Calculated properties

compound  system  theory  remark  result
amorphous InGaZnO4 of low density (4.75 g/cm³)  Zn atom (with a share of the trapped electrons; neighbours O at 1.91, 2.00 and 2.12 Å; nearest metal In at 2.63 Å; 4.03 Å from the defect) at interstitial H (charge -1; as a hydroxyl; nearest metals Zn at 2.4 Å, In at 2.7 Å, Ga at 3.0 Å, Zn at 3.4 Å and Zn at 4.0 Å)  r2SCAN ΔSCF  not checked against measurements; a learned potential made the glass; metals trap two of the electrons, and in HSE06 such forms are almost never as stable as charge +1; includes a lasting rearrangement of the glass; without the cell's charged background, about 0.2 eV higher per unit of positive charge  E_B(Zn 2p) − ⟨E_B(Zn 2p, defect-free film)⟩ -0.07 eV
amorphous In-Zn oxide (In:Zn = 1:3)  Zn atom (with a share of the trapped electrons; neighbours O at 1.94 and 2.10 Å; nearest metal Zn at 2.40 Å; 4.4 Å from the defect) at an O vacancy holding one H (charge -1; as H on metal; the missing O was bonded to 2 In and 2 Zn; nearest metals Zn at 1.8 Å, In at 2.0 Å, In at 2.3 Å, Zn at 2.4 Å and Zn at 3.3 Å)  HSE06 ΔSCF on r2SCAN geometries  not checked against measurements; a learned potential made the glass; it may ionize in a larger cell; metals trap two of the electrons, and in HSE06 such forms are almost never as stable as charge +1; without the cell's charged background, about 0.2 eV higher per unit of positive charge  E_B(Zn 2p) − ⟨E_B(Zn 2p, defect-free film)⟩ 0.11 eV
a-InGaZnO (In:Ga:Zn = 1:3:2)  Zn atom (with a share of the trapped electrons; neighbours O at 1.96, 2.00 and 2.04 Å; nearest metal Ga at 2.46 Å; 1.52 Å from the defect) at an O vacancy (charge 0; the missing O was bonded to 1 In, 1 Ga and 2 Zn; nearest metals Ga at 1.5 Å, Zn at 1.5 Å, Zn at 2.3 Å, In at 2.7 Å and Ga at 3.4 Å)  LAK ΔSCF on r2SCAN geometries  not checked against measurements; a learned potential made the glass  E_B(Zn 2p) − ⟨E_B(Zn 2p, defect-free film)⟩ -0.21 eV
amorphous In-Ga-Zn oxide (In:Ga:Zn = 1:1:4)  Zn atom (neighbours O at 1.95, 1.96 and 1.98 Å; H at 1.70 Å; nearest metal Zn at 2.86 Å; 1.7 Å from the defect) at an O vacancy holding one H (charge +1; as H on metal; the missing O was bonded to 4 Zn; nearest metals Zn at 1.9 Å, Zn at 2.1 Å, Zn at 2.4 Å, Zn at 2.8 Å and Zn at 2.9 Å)  HSE06 ΔSCF on r2SCAN geometries  not checked against measurements; a learned potential made the glass; without the cell's charged background, about 0.2 eV higher per unit of positive charge  E_B(Zn 2p) − ⟨E_B(Zn 2p, defect-free film)⟩ 0.13 eV
wurtzite ZnO  H–Sn complex (H_i–Sn_Zn), charge +1, atom: Zn with 4 O at 1.94 to 2.03 Å, 2.3 Å from the defect  r2SCAN ΔSCF  such values missed their lab check, which had only other elements  Zn 2p XPS chemical shift relative to the defect-free host 0.69 eV; Zn 2p BE shift due to initial-state effects, relative to the perfect lattice 0.79 eV; screening contribution to the Zn 2p binding-energy shift with respect to the pristine crystal -0.10 eV
a-InGaZnO (In:Ga:Zn = 1:1:2)  Zn atom (with a share of the trapped electrons; neighbours O at 1.94 and 2.01 Å; nearest metal Zn at 2.50 Å; 3.21 Å from the defect) at an O vacancy holding one H (charge -1; as H on metal; the missing O was bonded to 1 Ga and 2 Zn; nearest metals Ga at 1.8 Å, Zn at 2.0 Å, Zn at 2.6 Å, Zn at 3.2 Å and Zn at 3.7 Å)  r2SCAN ΔSCF  not checked against measurements; a learned potential made the glass; it may ionize in a larger cell; metals trap two of the electrons, and in HSE06 such forms are almost never as stable as charge +1; includes a lasting rearrangement of the glass; without the cell's charged background, about 0.2 eV higher per unit of positive charge  E_B(Zn 2p) − ⟨E_B(Zn 2p, defect-free film)⟩ -0.04 eV